Within GGA-PBE, AlBP2 (P-4m2) (remark: doubtful: the cell and its end members may not have kept one structure) is found to have an enthalpy of mixing ΔH_mix from the F-43m end members BP and AlP of 265.1 meV atom⁻¹.